Computed values

| Crystal | Space group | Functional | Average net Bader charge per Cr atom [e] | Average net Bader charge per W atom [e] | Average net Bader charge per O atom [e] |
|---|---|---|---|---|---|
| monoclinic CrWO$_4$ | Pc, no. 7 | r2SCAN+U | 1.91 | 2.91 | -1.20 |